SG4 gives Ba8P4SO (C2/m, No. 12) a volume of 33.2 Å³/atom.
SCAN gives Pd2Cu2Zn (I4/mmm, No. 139) (remark: doubtful: it includes the strain energy of another functional's geometry) an energy of formation of -0.31 eV/atom.
AK13 predicts that Ba4Tl3InSb4 (Cm, No. 8) has a hole mass (harmonic mean over directions) of 0.667 m_e.
SCAN gives IrGaGe (F-43m) a volume of 16.6 Å³/atom.
HSE06 predicts that ZrTiNb2N4 (Pmmm, No. 47) (in the unit cell of ZrTiV2N4) has a density of states within about 0.2 eV of the Fermi level of 0.337 states/eV per atom.
LDA predicts that ordered Cs0.75Rb1.25Se (Pm, No. 6) has a calculated smallest direct gap of 1.441 eV.
Measurements on K2Te (fluorite, Fm-3m) find a density of 2.51 g/cm³ (X-ray). HSE06 gives potassium telluride (K2Te) (P4/nmm, No. 129) a density of 2.691 g/cm³, a mean distance to the nearest neighbour of 3.464 Å, a lattice constant a of 5.302 Å, a lattice constant c of 9.037 Å and a mean distance from the K site to its first shell of neighbours of 3.909 Å.
r²SCAN+D3(BJ)-ATM predicts that CsIrSe2 (P-3m1, No. 164) has a lowest optical phonon at the zone centre (negative if imaginary) of 55.14 cm⁻¹, a mean electronic relative permittivity of 8.988 and a long-wavelength refractive index (mean over directions) of 2.998.